First-principles data

Q: What does BEEF-vdW give for Si13C12N in R3 (compare: mixture)?
A: The E_f (BEEF-vdW) is -0.228 eV/atom, the BEEF-vdW ensemble standard deviation of the formation energy is 0.103 eV/atom, the ensemble error estimate for the energy with respect to the mixture of competing phases is 17 meV/atom and the proportion of ensemble members predicting it to be more stable than the competing-phase mixture is 0.00 %.

Q: What does BEEF-vdW give for tetragonal Ti2Mo2In in No. 139 (compare: mixture)?
A: The E_f (BEEF-vdW) is -0.124 eV/atom, the BEEF-vdW ensemble standard deviation of the formation energy is 0.043 eV/atom, the ensemble error estimate for the energy with respect to the mixture of competing phases is 9 meV/atom and the proportion of ensemble members predicting it to be more stable than the competing-phase mixture is 0.00 %.

Task: estimate the BEEF-vdW result for rhombohedral Ca5Sm2Rh in No. 166 (compare: mixture).
Answer: E_f (BEEF-vdW) -0.172 eV/atom, BEEF-vdW ensemble standard deviation of the formation energy 0.060 eV/atom, ensemble error estimate for the energy with respect to the mixture of competing phases 23 meV/atom and proportion of ensemble members predicting it to be more stable than the competing-phase mixture 2 %

Task: estimate the BEEF-vdW result for hexagonal TiBeSi in No. 194 (compare: structure).
Answer: E_f (BEEF-vdW) -0.527 eV/atom, BEEF-vdW ensemble standard deviation of the formation energy 0.108 eV/atom, ensemble spread of the energy difference from the lower-energy structure in the trial report 35 meV/atom and ensemble fraction with E < E(lower structure reported in the trial) 16 %

Q: What does BEEF-vdW give for orthorhombic Ta5W4B2 in No. 65 (compare: mixture)?
A: The E_f (BEEF-vdW) is -0.351 eV/atom, the BEEF-vdW ensemble standard deviation of the formation energy is 0.041 eV/atom, the ensemble error estimate for the energy with respect to the mixture of competing phases is 7 meV/atom and the proportion of ensemble members predicting it to be more stable than the competing-phase mixture is 0.00 %.